Simulation summary

In8GaBi6 (R-3) by r2SCAN+rVV10 → mean Bader charge (In) 0.26 e, mean Bader charge (Ga) 0.15 e, mean Bader charge (Bi) -0.38 e